First-principles data

| compound | symmetry | system | functional | remark | result |
|---|---|---|---|---|---|
| NaMg2AlSeS3 | Cm | -1% biaxial strain in the (010) plane | PET-OMat-S (machine-learned potential) | - | strain energy 0.723 meV per atom; ⟨σ_∥⟩ (tension positive) -0.493 GPa |
| Cs2HfCl4Br2 | C2/m | - | r2SCAN | doubtful | harmonic average of the effective mass of holes over crystal directions 2.859 m_e |
| trigonal Tl2LiMnH6 | No. 164 | at a pressure of 2 GPa | r2SCAN+SOC | - | magnetic moment 0.2 μB/atom |
| monoclinic CrBi4Te7 | No. 12 | - | PBEsol | - | lattice constant a 14.03 Å; unit-cell parameter b 4.313 Å; unit-cell edge length c 13.06 Å; calculated density 7.736 g/cc; mean nearest-neighbour distance 2.931 Å; β angle of the conventional unit cell 104.6 ° |
| monoclinic Mg2ZrVN4 | No. 10 | - | AM05 | - | D(E) averaged from about 0.2 eV below to about 0.2 eV above E_F 0.383 states/eV per atom |
| orthorhombic Ga2STe2 | No. 44 | (100)-plane biaxial strain: +0.75% | r2SCAN | - | atomic volume 30 Å³ per atom |
| Au3Ga3S3Te2Se | Cm | - | LDA | - | computed energy gap 0.0 eV |
| Mn3SnGe2 | P6/mmm | - | SevenNet-0 (machine-learned potential) | - | E_form -0.1 eV/atom |